Calculated properties

Formula, Space group, Case, Functional, Remark, Result
monoclinic C2H10N2O6P2Zn2, P21/c, "substitutional fluorine on the oxygen site, Wyckoff 4e, x = 0.43, y = 0.73, z = 0.2, equilibrated with the competing phases the compound would decompose into", r²SCAN+rVV10 with HSE06 band edges, -, formation energy in the +1 charge state with the Fermi level at the valence band maximum -1.74 eV; formation energy in the 0 charge state with the Fermi level at the valence band maximum 2.52 eV; formation energy in the -1 charge state with the Fermi level at the valence band maximum 6.37 eV
monoclinic W17O47, P2/m, -, r²SCAN+U, -, μ_0M_s 0.023 T; P(EF) 7 %
orthorhombic ZrMnSi (001) surface, Pnma, "Zr-terminated, with Si beneath", r²SCAN, -, sphere-integrated magnetic moment of the topmost manganese atoms 3.73 μ_B
GaN, -, substitutional cadmium on the gallium site adjacent to substitutional lithium on the gallium site, HSE, the host may rearrange around Cd_Ga–Li_Ga(+1), magnetic moment (q = +1) 2 μ_B